DFT results

monoclinic Sc5O7(3 1 -1) surface (C2/m) / GGA-PBEsol / surface energy per unit area 1.22 J/m²
layered lithium chromium oxide(0001) surface (R-3m) / r2SCAN+U (remark: may be polar) / surface energy per unit area 2.74 J/m²
triclinic RbSbBrF3(0 1 -1) surface (P-1) / r2SCAN+rVV10 / surface energy per unit area 0.24 J/m²
Sc2WO6 (P42/mnm), (211) surface / r²SCAN / surface energy per unit area 1.23 J/m²
LiSiBO4 (I-4), (100) surface / r2SCAN+rVV10 / surface energy per unit area 1.39 J/m²
orthorhombic ZrFeCo(0 1 3) surface (Imma) / r²SCAN / surface energy per unit area 2.28 J/m²
tetragonal BaCaTi2O6(1 0 2) surface (P4/mmm) / r²SCAN / surface energy per unit area 1.14 J/m²
NiV2O6 (P-1), (110) surface / r2SCAN+U / surface energy per unit area 0.56 J/m²